Computed values

Sc1 Se3 Si1 in R-3, #148 was studied in hybrid DFT (HSE06), where its computed least direct gap equals 2.15 eV and its computed band gap with spin-orbit coupling equals 2.02 eV.